Calculated properties

PdRh2Ru (R-3m, #166), 99Ru Mössbauer effect | DFT-r2SCAN | isomer shift at Ru nuclei with respect to a metallic Ru absorber 0.00 mm/s | eQV_zz(Ru) 0.14 mm/s | electric field gradient V_zz at Ru 1.78 ×10²¹ V/m² | (V_xx − V_yy)/V_zz at the Ru site 0.00
Ge2IrMg4Ru (P-6m2, #187), 99Ru Mössbauer effect | DFT-r2SCAN | isomer shift at Ru nuclei with respect to a metallic Ru absorber -0.30 mm/s | eQV_zz(Ru) -0.59 mm/s | electric field gradient V_zz at Ru -7.60 ×10²¹ V/m² | (V_xx − V_yy)/V_zz at the Ru site 0.00
IrRuScSi2 (I-4m2, #119), 99Ru Mössbauer effect | DFT-r2SCAN | isomer shift at Ru nuclei with respect to a metallic Ru absorber -0.32 mm/s | eQV_zz(Ru) 0.20 mm/s | electric field gradient V_zz at Ru 2.52 ×10²¹ V/m² | (V_xx − V_yy)/V_zz at the Ru site 0.00
Ru2Sc5 (C2/c, #15), 99Ru Mössbauer effect | DFT-r2SCAN | isomer shift at Ru nuclei with respect to a metallic Ru absorber 0.38 mm/s | eQV_zz(Ru) 0.49 mm/s | electric field gradient V_zz at Ru 6.37 ×10²¹ V/m² | (V_xx − V_yy)/V_zz at the Ru site 0.25